First-principles data

crystal, symmetry, functional, remark, ΔE_f [eV per atom], observed
SnTiTe, P4/nmm, rSCAN, doubtful: it includes the strain energy of another functional's geometry, -0.45, -
InBaLiSb2, I-4m2, GGA-PBEsol, -, -0.67, -
Hg2MgSSe2, Immm, LAK, doubtful: it includes the strain energy of another functional's geometry, -0.31, -
Cd5CoLa, P4/mmm, HSE, -, -0.10, -
Au3Cu, Pmm2, r²SCAN, -, 0.02, "Au3Cu (phase not stated): formation enthalpy -16.1 kJ/mol, or -0.0417 eV/atom (298 K)"
Hg6S2Se3Te, P3m1, GGA-PBEsol, -, -0.17, -
Zn3Ba2Si, P-6m2, r²SCAN, -, -0.32, -
TiTaV2Ge2, P4mm, LAK, -, -0.50, -
CdTlFCl2, P2_1/m, DFT-LDA, doubtful: it includes the strain energy of another functional's geometry, -1.47, -
Ta5Ge, Cmmm, HSE, -, -0.17, -
BaB2PbO6, R-3, SCAN, doubtful: it includes the strain energy of another functional's geometry, -2.36, -
NiCa4, Pm-3m, GGA-PBEsol, -, -0.02, -